DFT results

monoclinic hafnium oxide (space group #14), nickel incorporated on the hafnium sublattice, net magnetization 1 μB (q = -1), 2 μB (q = -2) by DD-r2SCAN (remark: the spin is unsure) → ΔQ (-1/-2) 2.23 amu^½ Å, maximum atomic displacement between charge states -1 and -2 0.22 Å
beta-silicon nitride, iridium incorporated on the silicon sublattice, net magnetization 1 μB (q = -4), 0 μB (q = -5) by r²SCAN (remark: an unsure charge correction) → ΔQ (-4/-5) 2.13 amu^½ Å, maximum atomic displacement between charge states -4 and -5 0.13 Å
low quartz (silica), gold incorporated on the silicon sublattice, net magnetization 1 μB (q = 0), 0 μB (q = -1) by HSE → ΔQ (0/-1) 2.58 amu^½ Å, maximum atomic displacement between charge states 0 and -1 0.18 Å
Si (silicon), interstitial zirconium atom, net magnetization 2 μB (q = +2), 3 μB (q = +1) by DD-r2SCAN (remark: the spin is unsure) → ΔQ (+2/+1) 0.93 amu^½ Å, maximum atomic displacement between charge states +2 and +1 0.06 Å